Computed values

formula  space group  case  theory  remark  result
Ca1 O4 W1  I41/amd  Nb-for-W substitution, 1-in-6 replacement  DFT (r2SCAN)  -  substitution energy 1.67 eV
Ni2In3  P-3m1  Y substituting for In (6-fold site), 16.7% Y  LAK  -  DOS within ~0.4 eV of EF 0.402 states/eV per atom
Nb1 Sn4 Ti1  I4/mcm  neutral vacancy on the Ti sublattice, 24-atom simulation cell, with respect to the elemental phases  PET-OMAD-S (machine-learned potential)  -  energy of formation 1.65 eV
Au1 Cu1 Sr2  P21/m  -  DFT (PBEsol)  -  DOS within ~0.4 eV of EF 0.518 states/eV per atom
Ta1 Ti2 Zn1  P4/mmm  -  BEEF-vdW  -  DOS within ~0.2 eV of EF 1.355 states/eV per atom; avg. Fermi velocity vF 2.762 10⁵ m/s
Ge2 Ni3 Zr1  P63/mmc  neutral vacancy on the Zr sublattice, cell size N_atoms = 36  DFT (PBEsol)  -  DOS within ~0.4 eV of EF 0.620 states/eV per atom
Au2 In1 Zr3  P4/mmm  neutral vacancy on the Zr sublattice (next to 4 Au, 4 In and 4 Zr), 24-atom simulation cell, with respect to the elemental phases  DFT (r2SCAN)  doubtful  energy of formation 1.94 eV
Al1 La1 Mg1 Ni1  Cmc21  (110) slab, film 7.9 angstroms in thickness  DFT (PBEsol)  -  surface energy γ 1.33 J m-2
In4AlP3As2  Imm2  neutral P vacancy (next to 2 Al and 2 In), 30-atom cell  HISS  doubtful  net magnetic moment of the simulation cell (spin only) 0.500 μB; maximum spin magnetic moment on a single atom 0.048 μB
Ge1 In1 S3  P-31m  2D sheet, N = 2 layers  MS0  -  conduction band minimum below the vacuum level 4.40 eV
Hf2NbSnS8  P2/m  sheet, 2 layers  TM  -  DOS within ~0.2 eV of EF 0.287 states/eV per atom
WAl  Fd-3m  -  DFT-LDA  -  DOS within ~0.2 eV of EF 0.255 states/eV per atom; avg. Fermi velocity vF 4.203 10⁵ m/s
Ga2 Mg3 Pd1 Y3  P31m  Ca-for-Y substitution, 1-in-9 replacement  DFT (r2SCAN)  -  substitution energy 0.76 eV
As1 Nb1 Rh1  Pnma  -  hybrid DFT (HSE06)  -  average volume per atom 15.1 A^3/atom
Nb1 Pt2  Immm  Bi-for-Nb substitution, 1-in-9 replacement  mBEEF  -  DOS within ~0.4 eV of EF 0.573 states/eV per atom
Mg6CdZnO8  C2/m  neutral F interstitial, 32-atom cell, from the pure elements  DFT (PBEsol)  -  energy of formation 0.66 eV
SrRhZnIn  R3m  -  r2SCAN+D3(BJ)  -  E_form -0.41 eV atom⁻¹
Sc2InS  R3m  -  DFT (PBEsol)  -  E_form -1.24 eV atom⁻¹
Sn1 Te4 Zr1  Cmc21  2D sheet, N = 2 layers  HSE12  -  theoretical minimum direct energy gap 1.194 eV
Cu1 Sc3 Si2 Zn3  P31m  Ga-for-Si substitution, 1-in-6 replacement  hybrid DFT (HSE06)  -  substitution energy 0.33 eV
Co1 Cr1 Ti2  P4/mmm  -  MACE-MPA-0 (machine-learned potential)  -  lowest optical-branch frequency at the BZ center (negative for an imaginary mode) 144.6 cm^-1
Ta2NiAl3  R-3m  In substituting for Al, 1 in 12  DFT (r2SCAN)  -  length of lattice vector a 5.110 angstrom; lattice parameter c 11.83 angstrom; avg. dopant–NN distance (6 neighbors) 2.588 angstrom; relative change in volume per atom 1.808 %
N2 Sn1  Pa-3  neutral H interstitial, 24-atom supercell, Sn-rich conditions  DFT (r2SCAN)  -  energy of formation 2.82 eV
Ge1 Hf1 V1  P4/nmm  -  PET-OMAD-S (machine-learned potential)  -  average volume per atom 16.1 A^3/atom